With r2SCAN meta-GGA, we obtain for hexagonal SrAuBi (No. 194) (remark: doubtful: differences from other cells or methods may come from unequal k-meshes, smearings or other settings; without LO-TO splitting) a highest-frequency Γ mode without LO–TO splitting of 123 cm⁻¹.
With MACE-MPA-0 (machine-learned potential), we obtain for LaPt2Al2 (P4/mmm) (on the lattice of LaPt2Zn2) (remark: without LO-TO splitting) a highest-frequency Γ mode without LO–TO splitting of 340 cm⁻¹.
With MACE-MPA-0 (machine-learned potential), we obtain for hexagonal Ti4Al3 (No. 191) ([1-100], [0001] shear strain component = +3%) (remark: without LO-TO splitting) a highest-frequency Γ mode without LO–TO splitting of 414 cm⁻¹.
With PET-MAD-S 1.6 (machine-learned potential), we obtain for tetragonal LaScGa2 (No. 123) (uniaxially strained by +1% along [001], zero transverse strain) (remark: without LO-TO splitting) a highest-frequency Γ mode without LO–TO splitting of 185 cm⁻¹.
Calculations on tetragonal LiZn2ScSe4 (No. 121) (under 1 GPa) with PET-OMat-S (machine-learned potential) (remark: without LO-TO splitting) yield a highest-frequency Γ mode without LO–TO splitting of 349 cm⁻¹.
With r2SCAN meta-GGA, we obtain for SiN2 (Pa-3) (+1.5% uniaxial strain along [110], other dimensions held) (remark: without LO-TO splitting) a highest-frequency Γ mode without LO–TO splitting of 1011 cm⁻¹.
Calculations on CdZnGe2As4 (I-4) with DFT (PBEsol) (remark: without LO-TO splitting) yield a highest-frequency Γ mode without LO–TO splitting of 264 cm⁻¹.
Calculations on orthorhombic Zn3Se2Te (No. 21) with Stillinger-Weber (force field) (remark: without LO-TO splitting) yield a highest-frequency Γ mode without LO–TO splitting of 321 cm⁻¹.
Calculations on tetragonal YPt5Al2 (No. 139) with HSEsol (remark: without LO-TO splitting) yield a highest-frequency Γ mode without LO–TO splitting of 364 cm⁻¹.
Calculations on Cu2Co2PtNi (P4/mmm) (-0.5% biaxial strain in the (001) plane) with r2SCAN meta-GGA (remark: without LO-TO splitting) yield a highest-frequency Γ mode without LO–TO splitting of 274 cm⁻¹.
Calculations on orthorhombic RuPt2NiAl4 (No. 65) with PET-OMat-S (machine-learned potential) (remark: without LO-TO splitting) yield a highest-frequency Γ mode without LO–TO splitting of 390 cm⁻¹.
Calculations on hexagonal NiCu2Sn2 (No. 187) with HSE12s (remark: without LO-TO splitting) yield a highest-frequency Γ mode without LO–TO splitting of 232 cm⁻¹.
With PET-MAD-S 1.6 (machine-learned potential), we obtain for monoclinic CsLiSnBr4Cl2 (No. 5) ((001) biaxial strain, ε∥ = -3%, ε⊥ = 0) (remark: without LO-TO splitting) a highest-frequency Γ mode without LO–TO splitting of 309 cm⁻¹.
Calculations on trigonal LiInTe2 (lithium indium ditelluride) (No. 156) with PET-OMat-S (machine-learned potential) (remark: without LO-TO splitting) yield a highest-frequency Γ mode without LO–TO splitting of 296 cm⁻¹.
Calculations on rhombohedral CdInPSe (No. 160) with r2SCAN meta-GGA (remark: without LO-TO splitting) yield a highest-frequency Γ mode without LO–TO splitting of 301 cm⁻¹.
With DFT (PBEsol), we obtain for niobium germanium carbide MAX phase (remark: without LO-TO splitting) a highest-frequency Γ mode without LO–TO splitting of 634 cm⁻¹.
With DFT-LDA, we obtain for tetragonal PbSnSe2 (No. 123) (ε_biax = -1.6% in the (001) plane) (remark: without LO-TO splitting) a highest-frequency Γ mode without LO–TO splitting of 108 cm⁻¹.
With MACE-MPA-0 (machine-learned potential), we obtain for trigonal CsSnSbBr6 (No. 149) (remark: without LO-TO splitting) a highest-frequency Γ mode without LO–TO splitting of 179 cm⁻¹.
Calculations on BaAsF (Cmcm) with PET-MAD-S 1.6 (machine-learned potential) (remark: without LO-TO splitting) yield a highest-frequency Γ mode without LO–TO splitting of 242 cm⁻¹.
With r2SCAN meta-GGA, we obtain for cubic TiPtSi (No. 216) (under 4 GPa) (remark: without LO-TO splitting) a highest-frequency Γ mode without LO–TO splitting of 307 cm⁻¹.
Calculations on trigonal Al4N3Sb (No. 156) (under 3 GPa) with HSE06 hybrid DFT (remark: without LO-TO splitting) yield a highest-frequency Γ mode without LO–TO splitting of 820 cm⁻¹.
With PET-MAD-S 1.6 (machine-learned potential), we obtain for monoclinic YWN3 (No. 6) (remark: without LO-TO splitting) a highest-frequency Γ mode without LO–TO splitting of 924 cm⁻¹.
Calculations on CaBi2SnO6 (R3) (+0.5% uniaxial strain along [11-20]) with r2SCAN meta-GGA (remark: without LO-TO splitting) yield a highest-frequency Γ mode without LO–TO splitting of 621 cm⁻¹.
Calculations on trigonal SnCSi (No. 156) with DFT-LDA (remark: without LO-TO splitting) yield a highest-frequency Γ mode without LO–TO splitting of 678 cm⁻¹.
Calculations on BaCaO2 (P63/mmc) with HISS (remark: without LO-TO splitting) yield a highest-frequency Γ mode without LO–TO splitting of 522 cm⁻¹.
Calculations on tetragonal PbF4 (lead(IV) fluoride) (No. 139) (ε_biax = +1% in the (001) plane) with rev-vdW-DF2 (remark: without LO-TO splitting) yield a highest-frequency Γ mode without LO–TO splitting of 569 cm⁻¹.
Calculations on TlSbBr6 (C2/m) with r2SCAN meta-GGA (remark: without LO-TO splitting) yield a highest-frequency Γ mode without LO–TO splitting of 235 cm⁻¹.
Calculations on rhombohedral Pt3Au2 (No. 166) ([11-20], [0001] shear strain component = +3%) with DFT (PBEsol) (remark: without LO-TO splitting) yield a highest-frequency Γ mode without LO–TO splitting of 175 cm⁻¹.
With PET-OMAD-S (machine-learned potential), we obtain for Cs3RbNa2As2 (P3m1) (on the lattice of Cs3RbNa2P2) (remark: without LO-TO splitting) a highest-frequency Γ mode without LO–TO splitting of 168 cm⁻¹.
Calculations on cubic VPd3Se4 (No. 215) with r2SCAN meta-GGA (remark: without LO-TO splitting) yield a highest-frequency Γ mode without LO–TO splitting of 326 cm⁻¹.
With DFT (PBEsol), we obtain for trigonal Sc2InAlN4 (No. 156) (at the lattice parameters of Sc2GaAlN4) (remark: without LO-TO splitting) a highest-frequency Γ mode without LO–TO splitting of 793 cm⁻¹.
Calculations on rhombohedral MgSnO3 (magnesium metastannate) (No. 155) with DFT (PBEsol) (remark: without LO-TO splitting) yield a highest-frequency Γ mode without LO–TO splitting of 636 cm⁻¹.